First-principles data

- polar orthorhombic HfO₂ (space group No. 29), N–N defect pair (N_O–N_O), charge +3, spin 1/2, on the O site with 3 Hf at a mean 2.10 Å and the O site with 4 Hf at a mean 2.18 Å, about C1 symmetry, nucleus: O with 3 Hf at 2.02 to 2.10 Å, 2.87 Å from the atom with the most spin: PBEsol on HSE06 geometries (remark: the electron may be partly the host's own; the sign means little, as η is near 1) quadrupole coupling eQVzz/h of ¹⁷O 0.93 MHz
- α-cristobalite SiO₂(101) surface with 4.9 single silanol groups per nm², loss peak (mostly the O-H stretch of weakly hydrogen-bonded OH bonded to Si; the higher in wavenumber of 2 such) in the infrared difference spectrum (after less before, reacting groups only, field normal to the surface, 20 cm-1 line width) of the step O-H* + GaMe3 → O-GaMe2* + CH4, 1.6 nm² surface cell: r2SCAN+rVV10 (remark: such values missed their lab check in r2SCAN+rVV10; the product may have lower forms) harmonic wavenumber 3773 cm-1